Computed values

rhombohedral boron (011̄2) covered by sillenite bismuth silicon oxide (100), lattice match 2 by r²SCAN+rVV10 → ideal work of separation (W_sep) 2.91 J/m^2, minimum atom–atom distance between film and substrate 1.42 angstrom, dipole potential step across the interface -1.23 eV
Fe₃Bi/a-Al₂O₃ by r²SCAN (remark: a learned potential made the glass) → work function of the metal surface exposed by separating the interface 4.13 eV, W_sep (unrelaxed) 0.230 J/m^2
monoclinic zirconia (111) covered by tetragonal AgYTe₂ (100) by r²SCAN+rVV10 → ideal work of separation (W_sep) 0.625 J/m^2, minimum atom–atom distance between film and substrate 2.11 angstrom, dipole potential step across the interface 1.28 eV
Cd₀.₈₇₅Zn₀.₁₂₅Se/Zn₀.₁₂₅Cd₀.₂₅Mg₀.₆₂₅S₀.₁₂₅Se₀.₈₇₅ interface, pseudomorphic on Zn₀.₂₅Cd₀.₇₅Se(001) by HSE06 + SOC → conduction band lineup (second layer measured from the first layer) 0.763 eV, valence band lineup (first layer measured from the second layer) 0.494 eV, calculated band gap E_g of the first layer 1.44 eV, calculated band gap E_g of the second layer 2.69 eV
I41/amd TaBO4(100) on P63/mmc MoTe2(0001) by r²SCAN+rVV10 → ideal work of separation (W_sep) 0.359 J/m^2, minimum atom–atom distance between film and substrate 3.22 angstrom, dipole potential step across the interface 0.0375 eV
film of orthorhombic Te₂SO₇ (110) on hexagonal magnesium telluride (101̄0) by r²SCAN+rVV10 with HSE06 band edges → valence band lineup (film measured from the substrate) -2.51 eV, conduction band lineup (film measured from the substrate) -0.793 eV
Cmce KO(110) on P42/mnm SnO2(110), fit 4 by r²SCAN+rVV10 → ideal work of separation (W_sep) 1.57 J/m^2, minimum atom–atom distance between film and substrate 2.13 angstrom, dipole potential step across the interface -3.89 eV
film of cubic indium phosphide (110) on monoclinic HgCdO₂ (111̄) by r²SCAN+rVV10 with HSE06 band edges → valence band lineup (film measured from the substrate) 1.35 eV, conduction band lineup (film measured from the substrate) 0.879 eV